Computed values

* anti-CdCl2-type Cs2O (R-3m): DFT-r2SCAN enthalpy of formation -1.14 eV per atom [observed: formation enthalpy -346 kJ/mol (hexagonal, 298 K)]